| Crystal | Space group | System | Functional | Remark | Result |
|---|---|---|---|---|---|
| LaNiSb2 | P4/nmm | - | MN12-SX | - | density of states within about 0.4 eV of the Fermi energy 0.407 states/eV per atom |
| WReS$_{3}$Se | Cm | free-standing 2D crystal, 2L | HSE06+D3(BJ) | - | density of states within about 0.2 eV of the Fermi energy 0.345 states/eV per atom |
| RbLaMo2O8 | P4/nnc | Ca substituting for Rb, 1 in 4 | GAM | - | energy of substitution 0.35 eV |
| TaSiC$_{2}$ | P-4m2 | neutral C$_{\mathrm{Si}}$, supercell of 32 atoms | r2SCAN+SOC | - | density of states within about 0.4 eV of the Fermi energy 0.255 states/eV per atom |
| CrPt$_{5}$ | P-62m | - | DFT-PBEsol | - | density of states within about 0.4 eV of the Fermi energy 1.320 states/eV per atom; spin polarization near the Fermi level 43.47 %; maximum spin magnetic moment on a single atom 2.312 μB |
| Mo$_{3}$VS$_{3}$Se$_{5}$ | P3m1 | Fe$_{\mathrm{Mo}}$ (site 1 of 3), site fraction 1/9 | SevenNet-l3i5 (machine-learned potential) | doubtful: it includes the strain energy of another functional's geometry | energy of substitution 1.44 eV |
| Ni$_{5}$AuInCo | Immm | - | DFT-PBEsol | - | theoretical band-gap energy 0.00 eV |
| Rh$_{5}$Ni | P4/mmm | (110) face, film thickness 3.8 Å | hybrid DFT (HSE06) | - | theoretical band-gap energy 0.00 eV |
| PbCdSn$_{2}$Te$_{2}$Se$_{2}$ | Pmmm | - | DFT-PBEsol | - | D$_{calc}$ 7.109 g/cc; mean NN distance 3.002 Å; cell parameter a 4.310 Å; lattice constant b 6.095 Å; c-axis lattice parameter 8.627 Å; mean Se–neighbor distance (6 nearest neighbors) 3.050 Å |
| Mg$_{3}$Zr | P4/mmm | neutral H$_{\mathrm{i}}$, supercell of 32 atoms | optB86b-vdW | - | density of states within about 0.4 eV of the Fermi energy 0.561 states/eV per atom |
| Ga$_{6}$Se$_{5}$S | - | free-standing 2D crystal | hybrid DFT (HSE06) | - | theoretical largest eigenvalue gap in the neighborhood of the Fermi level 2.955 eV; theoretical HOMO-LUMO gap 2.955 eV |
| BaCu2O2 | I41/amd | P substituting for O, 1 in 12 | DFT-PBEsol | doubtful: it relaxed to a cell whose proportions differ from the given one's by over 8% | total spin magnetic moment of the cell 1 μB; maximum spin magnetic moment on a single atom 0.180 μB |
| MgPb$_{4}$S$_{4}$Se | C2/m | (010) face, film thickness 8.2 Å | hybrid DFT (HSE06) | - | mean NN distance 2.618 Å; slab thickness between the outermost nuclei 6.605 Å; shortest interatomic distance 2.466 Å |
| Y$_{2}$Cu$_{3}$Ga$_{2}$ | C2/m | - | DFT-PBEsol | - | density of states within about 0.4 eV of the Fermi energy 0.536 states/eV per atom; G$_{VRH}$ 42.44 GPa; modulus of elasticity (Hill average) 110.8 GPa; ν$_{H}$ 0.305; longitudinal wave speed c$_{L}$ in a polycrystal 4.662 km/s; shear sound speed (polycrystalline) 2.469 km/s |
| LaRu$_{2}$Ga$_{2}$B | P4/mmm | - | HISS | - | density of states within about 0.4 eV of the Fermi energy 0.225 states/eV per atom |
| NbRh5 | Cmmm | (100) surface, 5.7 Å film | DFT (r2SCAN) | - | density of states within about 0.2 eV of the Fermi energy 1.433 states/eV per atom |
| CaAs$_{2}$ | Pnma | (010) face, film thickness 7.6 Å | DFT (r2SCAN) | - | E$_{vac}$ − E$_{CBM}$ 3.02 eV |
| Zr$_{2}$TiGe$_{2}$ | P4/mbm | (101) face, film thickness 11.6 Å | hybrid DFT (HSE06) | - | density of states within about 0.2 eV of the Fermi energy 0.619 states/eV per atom |
| Tl$_{2}$Se$_{5}$ | - | film, in (010) orientation,, thickness ~12 Å, S replacing the outermost Se atoms | DFT (r2SCAN) | - | theoretical band-gap energy 0.45 eV |
| Ti$_{2}$Ru$_{3}$Ni$_{2}$Al$_{3}$ | C2/m | (110) face, film thickness 8.0 Å | DFT (r2SCAN) | - | mean NN distance 2.463 Å; slab thickness between the outermost nuclei 7.043 Å; shortest interatomic distance 2.391 Å |
| Y$_{3}$CuZn$_{2}$ | P4/mmm | - | DFT (r2SCAN) | - | atomic volume 22.0 Å^3/atom |
| Ir8Cu | I4/mmm | (100) surface, 16.2 Å film | DFT (r2SCAN) | - | mean NN distance 2.628 Å; slab thickness between the outermost nuclei 14.68 Å; shortest interatomic distance 2.566 Å |
| Mo$_{2}$Sb$_{3}$ | C2/m | - | DFT (r2SCAN) | - | cell parameter a 14.53 Å; lattice constant b 3.414 Å; c-axis lattice parameter 10.45 Å; D$_{calc}$ 8.707 g/cc; mean NN distance 2.717 Å; angle between the a and c axes of the conventional cell 124.9 degrees |
| ZrInAl$_{2}$ | I-4m2 | (100) face, film thickness 8.0 Å | DFT (r2SCAN) | doubtful | density of states within about 0.2 eV of the Fermi energy 0.519 states/eV per atom |
| Ta$_{3}$WO$_{6}$ | R3 | Nb$_{\mathrm{Ta}}$ (site 3 of 3), site fraction 1/12 | DFT (LDA) | doubtful: the cells may differ in a second way, such as a distortion that only some of them made, so their differences needn't come from the stated change | density of states within about 0.4 eV of the Fermi energy 0.351 states/eV per atom |
| Ca$_{3}$Ni$_{4}$Sn$_{4}$ | I-43m | neutral V$_{\mathrm{Ni}}$, supercell of 33 atoms | DFT (r2SCAN) | - | mean outward displacement of first-shell atoms from the defect site -0.106 Å; largest atomic shift in the host crystal 0.251 Å |
| Ta$_{5}$VSi$_{2}$ | P-4m2 | - | PET-OMat-S (machine-learned potential) | - | elastic Debye temperature θ$_{D}$ 323.5 K |
| CaIr$_{2}$Sn$_{2}$ | P4/nmm | (110) face, film thickness 4.4 Å | SCAN+rVV10 | doubtful | density of states within about 0.2 eV of the Fermi energy 0.494 states/eV per atom |
| Mg$_{4}$In$_{3}$ | P6$_{3}$/m | (0001) face, film thickness 5.3 Å | DFT-PBEsol | - | surface energy per unit area 0.56 J/m² |
| Mo$_{2}$RhPt | Pmm2 | - | r2SCAN+SOC | - | density of states within about 0.4 eV of the Fermi energy 0.605 states/eV per atom |
| VS2 | R3m | - | rVV10 | - | magnetization M 0.29 μ_B/atom |
| VNbO$_{4}$ | P2/c | (001) face, film thickness 10.0 Å | DFT-PBEsol | - | workfunction 4.53 eV |